germanium-III was studied in r²SCAN (remark: signs depend on the cell's orientation), where its r41 (ionic) equals -0.07 pm/V.

As4Sr3 (space group Fdd2) was studied in r2SCAN and r2SCAN+rVV10 (remark: signs depend on the cell's orientation), where its r33 (ionic) equals -1.91 pm/V, its r42 (ionic) equals -2.06 pm/V, its r51 (ionic) equals -1.61 pm/V, its r23 (ionic) equals -0.85 pm/V and its r13 (ionic) equals -0.64 pm/V.

Within r²SCAN, chalcopyrite silver thiogallate (space group I-42d) (remark: signs depend on the cell's orientation) is found to have a r41 (ionic) of -1.36 pm/V and a r63 (ionic) of -1.38 pm/V.

B2BaGeSe6 (space group P1) was studied in r²SCAN (remark: signs depend on the cell's orientation), where its r22 (ionic) equals 0.48 pm/V, its r11 (ionic) equals 0.55 pm/V, its r53 (ionic) equals -0.07 pm/V, its r31 (ionic) equals -0.11 pm/V, its r61 (ionic) equals -0.11 pm/V and its r13 (ionic) equals 0.75 pm/V.

Within r²SCAN, SrWON2 (space group Pca21) (remark: signs depend on the cell's orientation) is found to have a r33 (ionic) of -9.23 pm/V, a r51 (ionic) of -8.21 pm/V, a r42 (ionic) of -8.03 pm/V, a r13 (ionic) of 7.86 pm/V and a r23 (ionic) of 1.59 pm/V.

Pb3Zr2TiO9 (space group Cm) was studied in r²SCAN (remark: signs depend on the cell's orientation), where its r11 (ionic) equals -18.1 pm/V, its r51 (ionic) equals 17.8 pm/V, its r42 (ionic) equals 12.6 pm/V, its r23 (ionic) equals 7.14 pm/V, its r33 (ionic) equals 5.83 pm/V and its r53 (ionic) equals 5.18 pm/V.

S3SeW2 (space group Pm) was studied in r2SCAN and r2SCAN+rVV10 (remark: signs depend on the cell's orientation), where its r33 (ionic) equals -0.19 pm/V, its r21 (ionic) equals 0.07 pm/V, its r62 (ionic) equals 0.07 pm/V, its r11 (ionic) equals -0.06 pm/V, its r42 (ionic) equals -0.02 pm/V and its r51 (ionic) equals -0.01 pm/V.

Within r²SCAN, Nb2Co2InSb (space group I-42d) (remark: signs depend on the cell's orientation) is found to have a r63 (ionic) of 0.94 pm/V and a r41 (ionic) of 0.92 pm/V.

Au2S3Sn (space group Cmc21) was studied in r2SCAN and r2SCAN+rVV10 (remark: signs depend on the cell's orientation), where its r23 (ionic) equals 0.24 pm/V, its r13 (ionic) equals 0.31 pm/V, its r51 (ionic) equals 0.60 pm/V, its r42 (ionic) equals -0.21 pm/V and its r33 (ionic) equals 0.07 pm/V.

Within r²SCAN, B6O12SeZn4 (space group I-43m) (remark: signs depend on the cell's orientation) is found to have a r41 (ionic) of 0.70 pm/V.

Ba2MoO5 (space group P1) was studied in r²SCAN (remark: signs depend on the cell's orientation), where its r62 (ionic) equals -0.91 pm/V, its r53 (ionic) equals -0.44 pm/V, its r21 (ionic) equals 0.20 pm/V, its r11 (ionic) equals -0.17 pm/V, its r41 (ionic) equals -0.03 pm/V and its r52 (ionic) equals 0.14 pm/V.

HfOSe (space group P213) was studied in r²SCAN (remark: signs depend on the cell's orientation), where its r41 (ionic) equals -0.88 pm/V.

Ag2BeGeO4 (space group I-4) was studied in r²SCAN (remark: signs depend on the cell's orientation), where its r63 (ionic) equals 2.11 pm/V, its r41 (ionic) equals 0.42 pm/V, its r13 (ionic) equals -1.26 pm/V and its r51 (ionic) equals -0.38 pm/V.

BaBiNa (space group P-62m) was studied in r2SCAN and r2SCAN+rVV10 (remark: signs depend on the cell's orientation), where its r11 (ionic) equals -1.28 pm/V.

BeO2Zn (space group I-42d) was studied in r²SCAN (remark: signs depend on the cell's orientation), where its r63 (ionic) equals 0.88 pm/V and its r41 (ionic) equals 0.79 pm/V.

B3Ba5CNO9 (space group C2221) was studied in r²SCAN (remark: signs depend on the cell's orientation), where its r63 (ionic) equals 0.71 pm/V, its r52 (ionic) equals 0.40 pm/V and its r41 (ionic) equals 0.23 pm/V.

LaO6PtSb (space group P312) was studied in r²SCAN (remark: signs depend on the cell's orientation), where its r22 (ionic) equals -0.20 pm/V and its r41 (ionic) equals 0.37 pm/V.

Within r2SCAN and r2SCAN+rVV10, GeI2 (germanium diiodide) (space group P63mc) (remark: signs depend on the cell's orientation) is found to have a r51 (ionic) of 1.04 pm/V, a r33 (ionic) of 0.18 pm/V and a r13 (ionic) of 0.03 pm/V.

Within r²SCAN, 24R-silicon carbide (space group R3m) (remark: signs depend on the cell's orientation) is found to have a r33 (ionic) of 0.64 pm/V, a r13 (ionic) of -0.25 pm/V, a r51 (ionic) of -0.24 pm/V and a r22 (ionic) of -0.08 pm/V.

Within r²SCAN, O2SSeSr2Zn2 (space group P3m1) (remark: signs depend on the cell's orientation) is found to have a r33 (ionic) of -1.76 pm/V, a r51 (ionic) of -0.28 pm/V, a r13 (ionic) of -0.27 pm/V and a r22 (ionic) of 0.20 pm/V.

Within r²SCAN, As4HgMgSi2 (space group I-4) (remark: signs depend on the cell's orientation) is found to have a r63 (ionic) of -0.59 pm/V, a r41 (ionic) of -0.06 pm/V, a r51 (ionic) of 0.00 pm/V and a r13 (ionic) of -0.10 pm/V.

CsTaB2O6 (space group Pmn21) was studied in r²SCAN (remark: signs depend on the cell's orientation), where its r33 (ionic) equals -1.73 pm/V, its r13 (ionic) equals 1.26 pm/V, its r51 (ionic) equals -0.85 pm/V, its r42 (ionic) equals 0.54 pm/V and its r23 (ionic) equals 0.20 pm/V.

BeCd3Te4 (space group I-42m) was studied in r2SCAN and r2SCAN+rVV10 (remark: signs depend on the cell's orientation), where its r41 (ionic) equals 0.77 pm/V and its r63 (ionic) equals 0.80 pm/V.

AgAlO4Si (space group I-4) was studied in r²SCAN (remark: signs depend on the cell's orientation), where its r13 (ionic) equals 1.82 pm/V, its r51 (ionic) equals 1.09 pm/V, its r63 (ionic) equals -0.54 pm/V and its r41 (ionic) equals -0.49 pm/V.

AsLaSSr (space group R3m) was studied in r2SCAN and r2SCAN+rVV10 (remark: signs depend on the cell's orientation), where its r33 (ionic) equals -2.16 pm/V, its r13 (ionic) equals -2.79 pm/V, its r22 (ionic) equals 0.42 pm/V and its r51 (ionic) equals -1.36 pm/V.

In2STe2 (space group Imm2) was studied in r2SCAN and r2SCAN+rVV10 (remark: signs depend on the cell's orientation), where its r51 (ionic) equals 6.55 pm/V, its r13 (ionic) equals 1.20 pm/V, its r23 (ionic) equals -0.19 pm/V, its r42 (ionic) equals 0.58 pm/V and its r33 (ionic) equals 0.19 pm/V.

Ca3InNa3P4 (space group P63mc) was studied in r²SCAN (remark: signs depend on the cell's orientation), where its r13 (ionic) equals 1.90 pm/V, its r51 (ionic) equals 1.06 pm/V and its r33 (ionic) equals -0.57 pm/V.

Within r²SCAN, Ti2NiRuSb2 (space group I-42d) (remark: signs depend on the cell's orientation) is found to have a r63 (ionic) of 1.13 pm/V and a r41 (ionic) of 1.00 pm/V.

Within r²SCAN, sodalite-type Mg4N12P6S (remark: signs depend on the cell's orientation) is found to have a r41 (ionic) of -0.15 pm/V.

Within r²SCAN, Bi7O18Ta3 (space group P1) (remark: signs depend on the cell's orientation) is found to have a r33 (ionic) of 3.64 pm/V, a r42 (ionic) of 3.21 pm/V, a r12 (ionic) of 3.25 pm/V, a r11 (ionic) of 2.87 pm/V, a r62 (ionic) of -1.73 pm/V and a r61 (ionic) of 1.58 pm/V.

Within r2SCAN and r2SCAN+rVV10, BaP (space group P-62m) (remark: signs depend on the cell's orientation) is found to have a r11 (ionic) of -0.34 pm/V.

Within r²SCAN, Sr2ZnSi2O7 (space group P-421m) (remark: signs depend on the cell's orientation) is found to have a r41 (ionic) of 0.48 pm/V and a r63 (ionic) of 0.16 pm/V.